Computed values

Q: What does HSE give for an oxygen divacancy in monoclinic zirconium oxide (most stable geometry for each charge state) (remark: not checked against measurements)?
A: The formation energy change ΔE_form of the defect in charge state 0 for a -1.5% hydrostatic change in cell volume is -30 meV, the formation energy change ΔE_form of the defect in charge state 0 for a +1.5% hydrostatic change in cell volume is 9 meV, the formation enthalpy change of the defect in charge state 0 with -2% equibiaxial strain in the (001) plane is -28 meV, the formation enthalpy change of the defect in charge state 0 with +2% equibiaxial strain in the (001) plane is -110 meV, the ΔE_f (q = 0) at -1% strain under uniaxial stress along [100] is 0 meV and the ΔE_f (q = 0) at +1% strain under uniaxial stress along [100] is -9 meV.

Q: What does ωB97X-D3(BJ) give for the gas-phase ligand exchange RuOF4 + AlCl3 → RuOClF3 + AlCl2F?
A: The ΔS of reaction at 1 bar and 298 K is 19.5 J/(mol K) and the reaction zero-point energy change ΔE_ZPE is -0.2 kJ mol⁻¹.

Task: estimate the RPBE result for a Pd-vacancy complex in bcc molybdenum (in the most stable geometry along its diffusion pathway) (remark: the same calculation in PBEsol missed its lab check).
Answer: Ω_rel -6.4 Å³

Task: estimate the r2SCAN+rVV10 result for (2,4-dimethylpentadienyl)(ethylcyclopentadienyl)ruthenium adsorbed on amorphous HfO2 with 6.7 OH per 100 Å² of surface (supercell area of 1.19 nm²) (remark: not checked against measurements; one patch of a glass that a learned potential made).
Answer: adsorption energy of the intact molecule, negative when bound -1.43 eV